DFT results

r2SCAN meta-GGA predicts that Ca diffusion along the Σ11 (113)[1-10] symmetric tilt grain boundary in fcc Rh (remark: this method missed its lab check) has an energy of the substitutional Ca above the most stable state of Ca there of 0.06 eV and an energy of the pair of substitutional Ca and a vacancy on Rh sites above the most stable state of Ca there of 0.00 eV.